DFT results

[DFT-PBEsol] CuO (I4/m, #87): density of states within about 0.2 eV of the Fermi level = 0.552 states/eV per atom
[r²SCAN+rVV10] KCuS (Pnma, #62), Pb_Cu defect, substitution level 1/8: net spin moment of the cell = 1 μB, largest spin moment on one atom = 0.180 μB
[DFT-r2SCAN] HfRhP (P31m, #157), Hf_Rh (q = 0) defect, calculated in a cell of 27 atoms: density of states within about 0.4 eV of the Fermi level = 0.440 states/eV per atom
[DFT-PBEsol] ZrNi8Zn3 (P3m1, #156), Vac_Zn (q = 0) defect (next to 12 Ni and 4 Zn), supercell size: 36 atoms, reference: pure elements: defect formation energy = 2.04 eV
[DFT-r2SCAN] CaLa3Te4 (P63/mmc, #194), Vac_La (q = 0) defect (site 2 of 2), calculated in a cell of 64 atoms: mean outward shift of the defect site's first shell of neighbours = -0.036 Å, largest shift of a host atom = 0.094 Å
[DFT-PBEsol] ScV2Ga4 (I4/mmm, #139), Sc_V (q = 0) defect, calculated in a cell of 28 atoms: density of states within about 0.4 eV of the Fermi level = 0.589 states/eV per atom, spin polarisation near the Fermi level = -2.38 %, net spin moment of the cell = 0.634 μB, largest spin moment on one atom = 0.337 μB
[DFT-r2SCAN] MgLa3Al2 (P-3m1, #164): energy of formation = -0.31 eV/atom
[DFT-HSE06] (11-20)-oriented Hf2CSn surface (R3m, #160), thickness t = 4.9 Å: work function = 3.40 eV
[DFT-HSE06] CoCr2Se4 (C2/m), (110) surface, 6.8 Å film: work function = 5.19 eV
[MACE-MPA-0+D3(BJ) (machine-learned potential)] ilmenite-type ZnGeO3 (R-3, #148), Cd_Zn defect, substitution level 1/8: substitution energy = 0.86 eV
[EAM (force field)] Ag2Al (C2/m), (100) surface, 14.8 Å film: surface energy = 1.07 J/m2
[DFT-HSE06] (100)-oriented Cd3Hg2S4Se surface (I-4m2, #119), thickness t = 8.3 Å: mean distance to the nearest neighbour = 2.499 Å, distance between the film's outermost nuclei = 6.790 Å, shortest distance between two atoms = 2.458 Å
[r²SCAN+SOC] (110)-oriented Ta5W4Ru surface (P4/mmm, #123), thickness t = 6.8 Å: work function = 4.83 eV
[HSE03] (10-10)-oriented ScRhAs surface (P-62m, #189), thickness t = 17.0 Å: density of states within about 0.2 eV of the Fermi level = 0.550 states/eV per atom
[GAM] (100)-oriented ZrIrP surface (Pnma, #62), thickness t = 16.2 Å (remark: doubtful: it includes the strain energy of another functional's geometry): surface energy = 2.51 J/m2
[MS-PBEl] Hg3SeTe2 (Imm2, #44), Au_Hg defect (next to 2 Se and 2 Te), substitution level 1/15 (remark: doubtful: it includes the strain energy of another functional's geometry): substitution energy = 0.74 eV
[sX-LDA] TlCl (Fm-3m), (110) surface, 11.2 Å film: calculated band gap = 2.50 eV; vs measured: bulk TlCl (CsCl structure, Pm-3m): band gap = 3.25 eV (4.2 K, indirect, X6+ to R6-)
[DFT (LDA)] Ta4Ru5Zn (P4/mmm), (110) surface, 6.7 Å film (remark: doubtful): density of states within about 0.2 eV of the Fermi level = 0.746 states/eV per atom
[r²SCAN+rVV10] BaSrMg2Bi4 (I4mm), Pb substituting for Bi (site 2 of 3), 1 in 20 (remark: doubtful): net spin moment of the cell = 0.448 μB, largest spin moment on one atom = 0.026 μB
[DFT-PBEsol] Yb5Cu2Cd (Fmmm), Lu substituting for Yb (3-fold site), 1 in 20: lattice constant a = 10.71 Å, lattice constant b = 10.73 Å, lattice constant c = 13.73 Å, mean distance from the doped site to its 3 nearest neighbours = 2.865 Å, change in volume per atom = -0.639 %
[PET-OMat-S+D3(BJ) (machine-learned potential)] Cu2SnBr6, Vac_Br (q = 0) defect in a sheet, supercell size: 36 atoms, reference: pure elements: defect formation energy = 1.63 eV
[DFT-r2SCAN] ZrV4Mo (F-43m, #216), Va_Mo (q = 0) defect, calculated in a cell of 24 atoms: density of states within about 0.4 eV of the Fermi level = 1.245 states/eV per atom
[AM05] ScVO3 (R-3, #148): net moment = 0.40 μB/atom
[DFT-PBEsol] SrCu2O3 (Pmmn, #59), Ca_Sr defect, substitution level 1/8: density of states within about 0.4 eV of the Fermi level = 0.301 states/eV per atom
[DFT-HSE06] Sr4Ir4Ga2SiGe (I4mm, #107): calculated band gap = 0.00 eV
[DFT-r2SCAN] Sc3GaAl2N6 (P-3m1), neutral Sc vacancy (site 2 of 2), 48-atom cell, from the pure elements: defect formation energy = 9.56 eV
[DFT-PBEsol] Sr2CuNi3Sb4 (P-4m2, #115), Vac_Ni (q = 0) defect (5-fold site), calculated in a cell of 30 atoms: density of states within about 0.4 eV of the Fermi level = 0.485 states/eV per atom
[DFT-r2SCAN] Ti3Cu4Al2 (P-3m1), (11-20) surface, 4.2 Å film: net moment = 0.45 μB/atom
[DFT-PBEsol] Cs2Ga2AsPO (Cm): transverse speed of sound in a polycrystal = 2.071 km/s, elastic Debye temperature = 233.1 K
[DFT-PBEsol] Ni7B3 (P63mc, #186), Vac_Ni (q = 0) defect (site 1 of 3), 40-atom host supercell, B-rich regime: defect formation energy = 1.49 eV
[DFT-r2SCAN] Cd2GeSe4 (Fmm2, #42): lattice constant a = 8.728 Å, lattice constant b = 8.728 Å, lattice constant c = 10.58 Å, density = 5.055 g/cm³, mean distance to the nearest neighbour = 2.452 Å, mean distance from Ge to its 4 nearest neighbours = 2.368 Å
[DFT-PBEsol] BaTaRhO6 (P312, #149), Cl_O defect, Cl doping level: 5.56%: net spin moment of the cell = 5 μB, largest spin moment on one atom = 0.853 μB